DFT-HSE06 run on C-type yttrium(III) oxide, fluorine–vacancy complex (F_O–V_Y), charge -1, spin 1/2, on the Y site with 6 O at a mean 2.28 Å, about C1 symmetry, nucleus: Y with 6 O at 2.11 to 2.40 Å, 2.4 Å from the atom with the most spin (remark: this charge is never the stable one; the isotropic part lacks core polarization) finished: ⁸⁹Y HFC principal value (smallest in magnitude) = 3.91 MHz, yttrium-89 principal hyperfine coupling of intermediate magnitude = 5.77 MHz, ⁸⁹Y principal hyperfine coupling constant (largest in magnitude) = 6.13 MHz